Within r2SCAN with HSE06's shift, a-GeAsTe (atomic ratio Ge:As:Te = 11:40:49) (remark: a learned potential made the glass) is found to have a refractive index (1550 nm) of 4.082.
a-GaSbTeSe (atomic ratio Ga:Sb:Te:Se = 12:30:25:33) was studied in r2SCAN with HSE06's shift (remark: a learned potential made the glass), where its refractive index (1550 nm) equals 3.685.
a-GaAsSe (atomic ratio Ga:As:Se = 8:12:80) was studied in r2SCAN with HSE06's shift (remark: a learned potential made the glass), where its refractive index (1550 nm) equals 2.762.
amorphous Sb19Si14Ag5Se62 was studied in r2SCAN with HSE06's shift (remark: a learned potential made the glass), where its refractive index (1550 nm) equals 2.748.
Within r2SCAN with HSE06's shift, amorphous Ge22In14Te64 (remark: a learned potential made the glass) is found to have a refractive index (1550 nm) of 4.270.
a-SiTeS (atomic ratio Si:Te:S = 32:53:15) was studied in r2SCAN with HSE06's shift (remark: a learned potential made the glass), where its refractive index (1550 nm) equals 2.628.
a-GeAsTe (atomic ratio Ge:As:Te = 17:10:73) was studied in r2SCAN with HSE06's shift (remark: a learned potential made the glass), where its refractive index (1550 nm) equals 4.415.
amorphous Ge33Te45Se22 was studied in r2SCAN with HSE06's shift (remark: a learned potential made the glass), where its refractive index (1550 nm) equals 3.801.
amorphous Sb35As24Se41 was studied in r2SCAN with HSE06's shift (remark: a learned potential made the glass), where its refractive index (1550 nm) equals 3.941.
Within r2SCAN with HSE06's shift, a-GeAsSe (atomic ratio Ge:As:Se = 21:46:33) (remark: a learned potential made the glass) is found to have a refractive index (1550 nm) of 3.244.
a-GeAsTeSe (atomic ratio Ge:As:Te:Se = 32:14:30:24) was studied in r2SCAN with HSE06's shift (remark: a learned potential made the glass), where its refractive index (1550 nm) equals 3.665.
amorphous Ge8Se61S31 was studied in r2SCAN with HSE06's shift (remark: a learned potential made the glass), where its refractive index (1550 nm) equals 2.409.
Within r2SCAN with HSE06's shift, amorphous As42Sb7S38Se13 (remark: a learned potential made the glass) is found to have a refractive index (1550 nm) of 2.797.
Within r2SCAN with HSE06's shift, a-GeAsTe (atomic ratio Ge:As:Te = 24:38:38) (remark: a learned potential made the glass) is found to have a refractive index (1550 nm) of 4.103.
a-GeAsSe (atomic ratio Ge:As:Se = 25:44:31) was studied in r2SCAN with HSE06's shift (remark: a learned potential made the glass), where its refractive index (1550 nm) equals 3.473.
a-GeAsTeSe (atomic ratio Ge:As:Te:Se = 31:19:28:22) was studied in r2SCAN with HSE06's shift (remark: a learned potential made the glass), where its refractive index (1550 nm) equals 3.867.
Within r2SCAN with HSE06's shift, amorphous Sb34Ge25Se34Te7 (remark: a learned potential made the glass) is found to have a refractive index (1550 nm) of 4.400.
amorphous Ge50In20Te30 was studied in r2SCAN with HSE06's shift (remark: a learned potential made the glass), where its refractive index (1550 nm) equals 4.956.
Within r2SCAN with HSE06's shift, a-GeSeS (atomic ratio Ge:Se:S = 22:13:65) (remark: a learned potential made the glass) is found to have a refractive index (1550 nm) of 2.102.
amorphous Ge47Ga19Se34 was studied in r2SCAN with HSE06's shift (remark: a learned potential made the glass), where its refractive index (1550 nm) equals 3.768.
a-AsTeSe (atomic ratio As:Te:Se = 12:50:38) was studied in r2SCAN with HSE06's shift (remark: a learned potential made the glass), where its refractive index (1550 nm) equals 4.142.
Within r2SCAN with HSE06's shift, a-GeAsSe (atomic ratio Ge:As:Se = 28:21:51) (remark: a learned potential made the glass) is found to have a refractive index (1550 nm) of 2.908.
Within r2SCAN with HSE06's shift, amorphous Ge37Ga6Te57 (remark: a learned potential made the glass) is found to have a refractive index (1550 nm) of 4.393.
Within r2SCAN with HSE06's shift, a-InGeTe (atomic ratio In:Ge:Te = 15:23:62) (remark: a learned potential made the glass) is found to have a refractive index (1550 nm) of 4.185.